compound, system, functional, remark, "adsorption energy for molecular (undissociated) adsorption, negative if favourable [eV]"
amorphous SiO2 surface bearing 4.1 OH groups per nm², "(benzene)(1,3-cyclohexadiene)ruthenium adsorbed on a full inhibitor layer of acetic acid (bound by AcOH + OH* → C2H3O2* + H2O; 3.4 per nm²), less one molecule per cell,, A = 1.45 nm² per cell", rev-vdW-DF2//r2SCAN+rVV10, not checked against measurements; one patch of a glass that a learned potential made; the slab has a lower form, -0.68